HISS run on monoclinic HfO2 (P21/c), vacancy on the O sublattice complexed with a Sn-for-Hf substitution, on the O site with 3 Hf neighbours at a mean 2.08 Å, net spin 1 μB at charge -1 and 0 μB at charge -2 finished: mass-weighted displacement ΔQ between the charge states (-1/-2) = 2.16 amu^½ Å, largest displacement of an atom between the charge states (-1/-2) = 0.15 Å
DD-r²SCAN run on alpha-quartz SiO2 (P3221), Zn-for-Si substitution, net spin 1 μB at charge -1 and 0 μB at charge -2 finished: mass-weighted displacement ΔQ between the charge states (-1/-2) = 3.32 amu^½ Å, largest displacement of an atom between the charge states (-1/-2) = 0.30 Å
r²SCAN run on Si, interstitial Au atom, net spin 0 μB at charge +1 and 1 μB at charge 0 (remark: one charge is never the lowest (negative U)) finished: mass-weighted displacement ΔQ between the charge states (+1/0) = 16.42 amu^½ Å, largest displacement of an atom between the charge states (+1/0) = 1.14 Å
HISS run on beta-Si3N4 (P63/m), interstitial Fe atom, net spin 3 μB at charge -1 and 2 μB at charge -2, in a metastable form at charge -2 finished: mass-weighted displacement ΔQ between the charge states (-1/-2) = 1.89 amu^½ Å, largest displacement of an atom between the charge states (-1/-2) = 0.27 Å